Calculated properties

PBEsol gives Co1 Fe2 Mn1 (space group P2/m, No. 10) an average of the 8 shortest interatomic distances from the Mn site of 2.410 Å.